We ran MS1 on a bromine dopant on a tellurium site (BrTe) (site 1 of 4) in trigonal Sn$_5$Te$_7$ (space group P$\bar{3}$m1, no. 164) (1 out of 21) (remark: doubtful: it includes the strain energy of another functional's geometry) and found that its ΔE$_{sub}$ is -0.6 eV.

When Cl substituting for Se (next to 3 Zr) in ZrPtSe2Te2 (space group P3m1) (1 in 8) is calculated with DFT-LDA (remark: doubtful: it includes the strain energy of another functional's geometry), the ΔE$_{sub}$ is -0.6 eV.

We ran GGA-PBEsol on Hf substituting for Zr in ZrTiPd (space group P4/nmm) (1 in 8) and found that its ΔE$_{sub}$ is -0.1 eV.

When Y substituting for La in LaCo2BP (space group I4mm) (1 in 5) is calculated with PET-OMat-S (machine-learned potential), the ΔE$_{sub}$ is 0.0 eV.

We ran MS-B86bl on a gold dopant on a ruthenium site (AuRu) (next to 3 La and 6 Mg) in trigonal MgLaRu (space group P31m, no. 157) (1 out of 9) (remark: doubtful: it includes the strain energy of another functional's geometry) and found that its ΔE$_{sub}$ is -2.5 eV.

We ran r²SCAN on a gallium dopant on an aluminum site (GaAl) in trigonal AlTaC$_2$ (space group P3m1, no. 156) (1 out of 9) and found that its ΔE$_{sub}$ is 1.6 eV.

When Zn substituting for Cu in Cu2HgGeSSe3 (space group Cm) (1 in 8) is calculated with r²SCAN, the ΔE$_{sub}$ is -0.2 eV.

We ran PET-OMat-S (machine-learned potential) on a tin dopant on an aluminum site (SnAl) in tetragonal LaAg$_6$Al$_2$ (space group P4/mmm, no. 123) (1 out of 8) and found that its ΔE$_{sub}$ is -0.2 eV.

When a tantalum dopant on a hafnium site (TaHf) in trigonal HfZrAsP (space group P$\bar{3}$m1, no. 164) (1 out of 8) is calculated with GGA-PBEsol, the ΔE$_{sub}$ is 1.3 eV.

We ran SCAN on a titanium dopant on a chromium site (TiCr) in beta-dichromium nitride (1 out of 18) (remark: doubtful: it includes the strain energy of another functional's geometry) and found that its ΔE$_{sub}$ is -1.9 eV.

We ran SCAN+rVV10 on a sulfur dopant on a selenium site (SSe) (site 1 of 3) in monoclinic Hg$_4$Zn$_2$Se$_3$Te$_3$ (space group Pm, no. 6) (1 out of 6) (remark: doubtful: it includes the strain energy of another functional's geometry) and found that its ΔE$_{sub}$ is -0.1 eV.

We ran r²SCAN on Si substituting for N in In5N2As3 (space group Cm) (1 in 6) and found that its ΔE$_{sub}$ is 0.8 eV.